Computed values

When a substitutional O impurity at the F site (O_F) in fluorite calcium fluoride (net magnetization 0 μB (q = +1), 1 μB (q = 0)) is calculated with r2SCAN (remark: one vibration describes it poorly; from an extrapolated curve; such barriers missed their lab check, and real ones can be far lower), the Marcus barrier for electron capture in charge state +1 is 0.52 eV and the Marcus hole-capture barrier, q = 0 is 0.61 eV.
We ran rev-vdW-DF2 on the band of the Co-C stretch of CH bonded to two C and Co (one mode per cell) at the reacting site after the step CoCp(CO)2 → Co(C5H5)(CO)* + CO* on clean (110) surface of molybdenum (computational cell 1.1 nm² in area) (remark: the product may have lower forms) and found that its mean length of the bonds involved in the stretch is 2.095 Å.
We ran r2SCAN+rVV10 on polar Pca2₁ ZrO2 containing La on 6.25% of cation sites together with compensating O-site vacancies on 1.56% of O sites (uniform switching with polar-spacer interchange, (111) film, ε_biax = -3%, one quasirandom Zr30La2O63 cell) and found that its V‡ per cation site is 33.72 Å3 and its computed band-gap energy (at the transition state) is 3.82 eV.
We ran rev-vdW-DF2 on the band of the skeletal bend at CH bonded to two C and Ru (mixed with the antisymmetric Ru-C stretch of CH bonded to two C and Ru; the lower in wavenumber of 2 such; 2 modes per cell) at the reacting site before the step O-Ru(C5H5)* + HCOOH → O-Ru(O2CH)* + CpH (earlier: RuCp2 binds at O-H and loses Cp as CpH) on α-cristobalite SiO2(101) with a single-silanol density of 4.9 nm⁻² (computational cell 1.6 nm² in area) (remark: such values missed their lab check in r2SCAN+rVV10) and found that its intensity-weighted mean harmonic frequency is 561 cm^-1.